DFT results

Formula & Space group & Method & Remark & Alloy formation enthalpy from the F-43m parent compounds TiRuRhAl and TiRuIrAl [meV atom⁻¹] \\
\hline
Ti3Ru3Ir2RhAl3 & Imm2 & hybrid DFT (HSE06) & - & 0.459 \\
Ti3Ru3IrRh2Al3 & Imm2 & LAK & doubtful: it includes the strain energy of another functional's geometry & 0.740 \\